Computed values

Compound & Space group & System & Method & Remark & Ionization potential [eV] \\
\hline
monoclinic Zr$_{2}$Sc$_{2}$O$_{7}$ & C2/m & (110) face, film 10.6 angstroms in thickness & DFT (r2SCAN) & - & 7.1 \\
rhombohedral Ge$_{5}$S$_{2}$Se$_{2}$Te & R3m & (11$\bar{2}$0) face, film 7.8 angstroms in thickness & DFT (r2SCAN) & - & 5.1 \\
F6NaRh & Fm-3m, #225 & (001) facet, 8.3 Å slab & hybrid DFT (HSE06) & - & 9.6 \\
monoclinic In$_{2}$BiSbTe$_{6}$ & Pm & freestanding sheet, 1-layer & rev-vdW-DF2 & doubtful & 5.2 \\
monoclinic TlLiCl$_{4}$ & C2/m & freestanding sheet, N = 2 layers & optB86b-vdW & - & 8.2 \\
hexagonal platinum disulfide (PtS$_{2}$) & P6$_{3}$mc & freestanding sheet, 1-layer & sX-LDA & - & 7.0 \\
SrAgBiSe3 & P21/m & (010) surface, 6.3 Å film & r2SCAN+D3(BJ) & - & 4.9 \\
ZnBi2F8 & C2/m & (010) surface, 7.3 Å film & DFT (r2SCAN) & - & 7.9 \\
AuGaBrI3 & P1 & sheet, 1 layer & r2SCAN+D3(BJ) & doubtful & 6.4 \\
monoclinic TiGeTe$_{6}$ & C2/m & freestanding sheet, N = 2 layers & rev-vdW-DF2 & - & 5.0 \\
rhombohedral Al$_{2}$Ga$_{2}$NP$_{3}$ & R3m & (11$\bar{2}$0) face, film 7.3 angstroms in thickness & r2SCAN+D3(BJ) & - & 5.7 \\
rhombohedral NiPdF$_{6}$ & R$\bar{3}$ & (11$\bar{2}$0) face, film 7.4 angstroms in thickness & PBEsol+U & - & 8.2 \\
tetragonal ZnMgO$_{2}$ & P4/nmm & (100) face, film 6.0 angstroms in thickness & HISS & - & 6.1 \\
NiCuF6 & R-3 & (11-20) surface, 4.9 Å film & DFT (r2SCAN) & - & 9.6 \\
rhombohedral Zn$_{2}$HgMgS$_{4}$ & R3m & (11$\bar{2}$0) face, film 9.8 angstroms in thickness & DFT (PBEsol) & - & 5.7 \\
tetragonal AgCs$_{5}$Br$_{4}$ & I4/mmm & (110) face, film 3.6 angstroms in thickness & PBEsol+D3 & - & 3.3 \\